Simulation summary

r²SCAN run on tetragonal Hf₉GeSi₄ in #140 finished: density = 11.42 g/cm³, energy above competing phases = 45 meV/atom, cohesive energy = 6.45 eV/atom, states at Fermi level = 0.67 per eV per atom
r²SCAN run on Al2(NH)(NH2)N in P21 finished: shear modulus = 39 GPa, Young's modulus = 92 GPa